Calculated properties

O vacancy with added NH near the interface of Al2O3 on Al0.25Ga0.75N(0001), Al$_{0.25}$Ga$_{0.75}$N(0001)/a-Al$_{2}$O$_{3}$, Ga face, interface 1, distance 0.8 Å into a-Al$_{2}$O$_{3}$ by HISS (remark: one site in one model; shallow levels aren't counted) => equilibrium charge state with E$_{F}$ = E$_{VBM}$ of Al$_{0.25}$Ga$_{0.75}$N 2 e, thermodynamically stable charge state at E$_{F}$ = E$_{CBM}$ in Al$_{0.25}$Ga$_{0.75}$N 0.00 e
Ga dangling bond (backed by three N) with the Ga replaced by Ge, near the interface of SiO$_{2}$ on the polar faces of Al$_{0.25}$Ga$_{0.75}$N, 0.6 Å from interface 1 on the Al$_{0.25}$Ga$_{0.75}$N side, metal-face Al$_{0.25}$Ga$_{0.75}$N(0001) in contact with SiO$_{2}$ by r2SCAN (remark: one site in one model; shallow levels aren't counted; includes a wider rearrangement of the stack) => equilibrium charge state with E$_{F}$ = E$_{VBM}$ of Al$_{0.25}$Ga$_{0.75}$N 2 e, thermodynamically stable charge state at E$_{F}$ = E$_{CBM}$ in Al$_{0.25}$Ga$_{0.75}$N 0.00 e
an Al vacancy near the interface of Si3N4 on the polar faces of Al0.25Ga0.75N, 5.8 Å into the Al0.25Ga0.75N from interface 1, the metal face, (0001), of Al0.25Ga0.75N against Si3N4, at a site bonded to 4 N by HISS (remark: one site in one model; shallow levels aren't counted; the defect moves or rebonds away from this site; a broken-symmetry spin state) => equilibrium charge state with E$_{F}$ = E$_{VBM}$ of Al$_{0.25}$Ga$_{0.75}$N 4 e, thermodynamically stable charge state at E$_{F}$ = E$_{CBM}$ in Al$_{0.25}$Ga$_{0.75}$N -3 e